Calculated properties

- Mn$_{13}$(As$_3$O$_6$)$_4$(OH)$_{14}$ (space group P$\bar{1}$, triclinic): r²SCAN+U+rVV10 incompressibility 26 GPa
- HgZnSi2As4 (space group I-4): r²SCAN+rVV10 incompressibility 75 GPa